DFT results

Within HSE06, substitutional Gd on the Ca site in PbCl2-type CaF2 (remark: 4f levels left out) is found to have a transition level ε(1+/0) measured from the VBM of 9.32 eV, a transition level ε(1+/0) measured down from the CBM of 0.70 eV, a transition level ε(0/1-) measured from the VBM of 9.52 eV, a transition level ε(0/1-) measured down from the CBM of 0.50 eV, a transition level ε(1-/2-) measured from the VBM of 9.94 eV and a transition level ε(1-/2-) measured down from the CBM of 0.08 eV.